DFT results

Q: What does LDA give for polar orthorhombic (Pca21) ZrO2 with Zn on 6.25% of the cation sites and compensating vacancies on 3.12% of the O sites (stress-free, one quasi-random Zr30Zn2O62 cell, single domain, axis 1 the long one and 3 along the polarization as counted from fluorite) (remark: not checked against measurements)?
A: The stiffness tensor element c11 is 336 GPa, the stiffness tensor element c22 is 374 GPa, the stiffness tensor element c33 is 373 GPa, the stiffness tensor element c23 is 135 GPa, the stiffness tensor element c13 is 114 GPa and the stiffness tensor element c12 is 147 GPa.

Q: What does r²SCAN give for cation-deficient wurtzite Al0.75Sc0.25N with 2.08% of cation sites vacant to compensate O on 6.25% of anion sites ((0001) film, equibiaxial strain +3%, one SQS realization (Al35Sc12N45O3), single polarization domain) (remark: not checked against measurements)?
A: The stiffness tensor element c11 is 283 GPa, the stiffness tensor element c12 is 114 GPa, the stiffness tensor element c13 is 113 GPa, the stiffness tensor element c33 is 181 GPa and the stiffness tensor element c44 is 117 GPa.

Q: What does r2SCAN+rVV10 give for La–Gd co-doped polar o-phase Hf0.5Zr0.5O2 (Pca2_1) with La on 3.12% and Gd on 3.12% of cation sites, compensated by vacancies on 1.56% of O sites (mechanically free, single Hf15Zr15LaGdO63 SQS, monodomain, long axis as 1, polarization as 3, sign of P taken from the fluorite reference) (remark: not checked against measurements)?
A: The stiffness tensor element c11 is 371 GPa, the stiffness tensor element c22 is 368 GPa, the stiffness tensor element c33 is 366 GPa, the stiffness tensor element c23 is 119 GPa, the stiffness tensor element c13 is 112 GPa and the stiffness tensor element c12 is 144 GPa.

Q: What does r2SCAN+rVV10 give for wurtzite GaN ((0001) film at -2% biaxial strain, single domain) (remark: not checked against measurements)?
A: The stiffness tensor element c11 is 400 GPa, the stiffness tensor element c12 is 168 GPa, the stiffness tensor element c13 is 108 GPa, the stiffness tensor element c33 is 449 GPa and the stiffness tensor element c44 is 93 GPa.

Task: estimate the r²SCAN result for polar orthorhombic (Pca21) Hf0.5Zr0.5O2 with Si on 6.25% of the cation sites (mechanically free, single Hf15Zr15Si2O64 SQS, monodomain, long axis as 1, polarization as 3, sign of P taken from the fluorite reference) (remark: not checked against measurements).
Answer: stiffness tensor element c11 255 GPa, stiffness tensor element c22 363 GPa, stiffness tensor element c33 365 GPa, stiffness tensor element c23 118 GPa, stiffness tensor element c13 64 GPa and stiffness tensor element c12 99 GPa

Q: What does PBEsol give for vacancy-compensated Pr-doped Pca2₁ ZrO2, Pr on 6.25% of cation sites and vacancies on 1.56% of O sites (mechanically free, single Zr30Pr2O63 SQS, monodomain, long axis as 1, polarization as 3, sign of P taken from the fluorite reference) (remark: not checked against measurements)?
A: The stiffness tensor element c11 is 336 GPa, the stiffness tensor element c22 is 349 GPa, the stiffness tensor element c33 is 344 GPa, the stiffness tensor element c23 is 119 GPa, the stiffness tensor element c13 is 109 GPa and the stiffness tensor element c12 is 136 GPa.

Q: What does r2SCAN+rVV10 give for polar orthorhombic (Pca21) ZrO2 with Ti on 25% of the cation sites (mechanically free, single Zr24Ti8O64 SQS, monodomain, long axis as 1, polarization as 3, sign of P taken from the fluorite reference) (remark: not checked against measurements)?
A: The stiffness tensor element c11 is 108 GPa, the stiffness tensor element c22 is 322 GPa, the stiffness tensor element c33 is 312 GPa, the stiffness tensor element c23 is 85 GPa, the stiffness tensor element c13 is -12 GPa and the stiffness tensor element c12 is 26 GPa.

Task: estimate the PBEsol result for polar orthorhombic (Pca21) Hf0.5Zr0.5O2 with Sn on 6.25% of the cation sites and uncompensated vacancies on 3.12% of the O sites (stress-free, one quasi-random Hf15Zr15Sn2O62 cell, single domain, axis 1 the long one and 3 along the polarization as counted from fluorite) (remark: not checked against measurements).
Answer: stiffness tensor element c11 334 GPa, stiffness tensor element c22 338 GPa, stiffness tensor element c33 338 GPa, stiffness tensor element c23 113 GPa, stiffness tensor element c13 98 GPa and stiffness tensor element c12 121 GPa